{"formula": "Pd5Ag4", "sg": "#139", "xc": "PBEsol", "elastic constant C33 [GPa]": 203.2, "elastic constant C44 [GPa]": 80.79, "Poisson's ratio (Hill average)": 0.350, "longitudinal speed of sound in a polycrystal [km/s]": 4.511, "transverse speed of sound in a polycrystal [km/s]": 2.166, "elastic Debye temperature [K]": 291.6}
{"formula": "BaMg4Ga2Si", "sg": "#123", "xc": "PBEsol", "elastic constant C33 [GPa]": 88.35, "elastic constant C44 [GPa]": 38.07, "Poisson's ratio (Hill average)": 0.206, "longitudinal speed of sound in a polycrystal [km/s]": 5.064, "transverse speed of sound in a polycrystal [km/s]": 3.080, "elastic Debye temperature [K]": 354.1}
{"formula": "Sr2AuP", "sg": "#160", "xc": "optB88-vdW", "elastic constant C33 [GPa]": 62.63, "elastic constant C44 [GPa]": 21.21, "Poisson's ratio (Hill average)": 0.298, "longitudinal speed of sound in a polycrystal [km/s]": 3.424, "transverse speed of sound in a polycrystal [km/s]": 1.838, "elastic Debye temperature [K]": 194.1}
{"formula": "Ti2NbTe2", "sg": "#139", "xc": "rVV10", "elastic constant C33 [GPa]": 59.44, "elastic constant C44 [GPa]": 14.56, "Poisson's ratio (Hill average)": 0.266}
{"formula": "BaLuB2O6", "sg": "#148", "xc": "PBEsol", "elastic constant C33 [GPa]": 76.08, "elastic constant C44 [GPa]": 24.52, "Poisson's ratio (Hill average)": 0.336, "longitudinal speed of sound in a polycrystal [km/s]": 4.771, "transverse speed of sound in a polycrystal [km/s]": 2.370, "elastic Debye temperature [K]": 331.1}
{"formula": "RhIr2Mg3", "sg": "#123", "xc": "HSE06", "elastic constant C33 [GPa]": 231.1, "elastic constant C44 [GPa]": 97.00, "Poisson's ratio (Hill average)": 0.265, "longitudinal speed of sound in a polycrystal [km/s]": 4.936, "transverse speed of sound in a polycrystal [km/s]": 2.790, "elastic Debye temperature [K]": 377.3}
{"formula": "CdLaSn", "sg": "#194", "xc": "PBEsol", "elastic constant C33 [GPa]": 64.37, "elastic constant C44 [GPa]": 48.15, "Drude plasma energy (mean over directions) [eV]": 3.234, "Drude plasma energy (in the basal plane) [eV]": 2.873, "Drude plasma energy (along c) [eV]": 3.856, "resistivity times mean free path, ρλ (mean over directions) [10⁻¹⁶ Ω m²]": 20.06}
{"formula": "Sr2NF", "sg": "#166", "xc": "r2SCAN", "elastic constant C33 [GPa]": 88.27, "elastic constant C44 [GPa]": 32.46, "Poisson's ratio (Hill average)": 0.242, "longitudinal speed of sound in a polycrystal [km/s]": 4.945, "transverse speed of sound in a polycrystal [km/s]": 2.886, "elastic Debye temperature [K]": 357.8}
{"formula": "Ni2AuSn2", "sg": "#156", "xc": "PBEsol", "elastic constant C33 [GPa]": 236.5, "elastic constant C44 [GPa]": 40.03, "Poisson's ratio (Hill average)": 0.353, "longitudinal speed of sound in a polycrystal [km/s]": 4.186, "transverse speed of sound in a polycrystal [km/s]": 1.994, "elastic Debye temperature [K]": 261.4}
{"formula": "MgY2ScAs", "sg": "#123", "xc": "PBEsol", "elastic constant C33 [GPa]": 137.4, "elastic constant C44 [GPa]": 21.87, "Poisson's ratio (Hill average)": 0.256, "longitudinal speed of sound in a polycrystal [km/s]": 5.250, "transverse speed of sound in a polycrystal [km/s]": 3.005, "elastic Debye temperature [K]": 323.2}
{"formula": "Mg5OTe4", "sg": "#119", "xc": "PBEsol", "elastic constant C33 [GPa]": 71.32, "elastic constant C44 [GPa]": 10.33, "Poisson's ratio (Hill average)": 0.351, "longitudinal speed of sound in a polycrystal [km/s]": 4.057, "transverse speed of sound in a polycrystal [km/s]": 1.944, "elastic Debye temperature [K]": 217.4}
{"formula": "ZrNb4VN6", "sg": "#146", "xc": "PBEsol", "elastic constant C33 [GPa]": 649.5, "elastic constant C44 [GPa]": 183.9, "Poisson's ratio (Hill average)": 0.251, "longitudinal speed of sound in a polycrystal [km/s]": 8.515, "transverse speed of sound in a polycrystal [km/s]": 4.909, "elastic Debye temperature [K]": 745.2}